Formula	Symmetry	Case	Theory	Result
(0 1 0) TaW surface	Cmmm	film thickness 4.6 Å	GGA-PBE	mean nearest-neighbour distance 2.679 angstrom; film thickness measured between the outermost atomic centers 2.314 angstrom; minimum distance between any two atoms 2.565 angstrom
CdHg2Se3	P3m1	neutral Hg-on-Se antisite (next to 4 Hg), 24-atom cell	PBE+D4	computed energy separation between the highest filled and lowest empty states 0.132 eV
PtNiCu6	P4/mmm	point defect Fe(Pt), 1 in every 4 substituted	GGA-PBEsol	cell parameter a 3.596 angstrom; lattice parameter c 7.188 angstrom; average of the 12 shortest interatomic distances from the doping site 2.546 angstrom; volume change per atom -0.847 %
Sn2SSe	R-3m	(11-20) surface, 8.3 Å film	GGA-PBE	electron affinity (EA) 3.8 eV